DFT results

compound	space group	case	functional	result
Ca4MgTe4S	Immm	-	optB88-vdW	mean atomic volume 29.6 Å3/atom
Sc3Zn2Ga	P4/mmm	-	DFT (r2SCAN)	length of lattice vector a 3.335 Å; lattice constant c 9.982 Å
Ag₃CrS₄	I4̄2m, #121	Br_S, 1 out of 16	DFT (PBEsol)	energy of substitution -0.24 eV
Au₂Ba₇In₂	C2/m, #12	neutral v_Ba (site 1 of 3), 33-atom cell, μi = μi(pure element)	SevenNet-0 (machine-learned potential)	defect formation energy 0.94 eV